DFT results

calcite-type FeBO3 (R-3c) by r²SCAN with spin-orbit coupling → net canted moment per magnetic ion 0.074 μ_B, angle of spin canting 0.89 degrees